First-principles data

When Ag₂Co₂AlGaO₆ [Pmm2, orthorhombic] is calculated with DFT-PBEsol (remark: not the ground state), the net magnetic moment μ is 0.51 μB per atom.
We ran GW (G0W0 from PBE) on SrZrO₃ [R3m, rhombohedral] and found that its computed lowest direct bandgap is 5.519 eV.
We ran PET-OMat-S (machine-learned potential) on PdRuGeSi [Pmn2₁, orthorhombic] and found that its ΔE_f is -0.46 eV per atom.
When beta-Ge₃N₄ (starting from the P63 structure) is calculated with HSE06@PBE, the computed lowest direct bandgap is 3.307 eV.
We ran PET-OMat-S+D3(BJ) (machine-learned potential) on SnSe₂ [P4₂/mnm, tetragonal] and found that its lowest zone-center optical phonon frequency (negative if imaginary) is -64.83 cm^-1.
When Zr3O [P6322] (+0.5% biaxial strain in the (10-10) plane) is calculated with DFT-r2SCAN (remark: doubtful: the average over energy may be far from the value at the Fermi level itself, and can even change the other way), the density of states within about 0.2 eV of the Fermi energy is 0.625 states/eV per atom.
We ran SCAN on ordered Sn₀.₅Ge₀.₅O₂ [P2/c, monoclinic] (-2% equibiaxial strain in (001)) and found that its electron band mass is 0.20 m_e.
When Al₂GaP₂As [P3m1, trigonal] (-3% equibiaxial strain in (101̄0)) is calculated with DFT-PBE, the length of lattice vector c is 9.378 Å, the ρ_calc is 3.457 g/cm3, the average nearest-neighbor distance ⟨d_NN⟩ is 2.360 Å, the minimum distance from Ga to its nearest neighbors is 2.343 Å, the d_max from Ga to its first coordination shell is 2.434 Å and the relative change in the (101̄0) interplanar spacing is 1.962 %.
We ran MACE-MPA-0 (machine-learned potential) on TaVCN [Pmm2] (+1.5% uniaxial strain along [100]) and found that its strain energy is 3.747 meV per atom and its uniaxial stress (+ tensile, − compressive) is 7.933 GPa.
When 4H-SiC (starting from P63mc structure 1) is calculated with optB88-vdW (remark: doubtful: it includes the strain energy of another functional's geometry), the total energy with respect to the R3m structure is 0.57 meV per atom.
We ran DFT-PBEsol on Pb5STe4 [I4/mmm] (+2% biaxial strain in the (001) plane) and found that its electron band mass is 0.17 m_e.
When TaWS₂Se₂ [P3m1, trigonal] (+1.2% equibiaxial strain in (0001)) is calculated with DFT-PBE, the computed band gap is 0.00 eV.